First-principles data

Compound  Symmetry  Theory  Result
IrCrGaO6  P4_2nm, no. 102  r2SCAN+U  energy separation to the next valence band of the same spin 0.07 eV
Y3Cu4Si4  Immm  DFT (r2SCAN)  unscreened plasma energy of the conduction electrons 3.13 eV; smallest principal value of unscreened ħω_p 2.41 eV; lowest plasmon energy ħω_pl 15.76 eV; opaque-surface solar absorptance α_sol 51 %; light transmittance τv of a 10 nm layer 25 %; width of the photon-energy range with hyperbolic dispersion 0.00 eV
PuMnRa2O6  Fm-3m, no. 225  r2SCAN+U  atomic volume 14.7 Å3/atom
Ag2MgGeTe4  I-42m  r2SCAN+rVV10  effective mass of electrons in the (001) plane 0.12 mₑ; electron effective mass along [001] 0.15 mₑ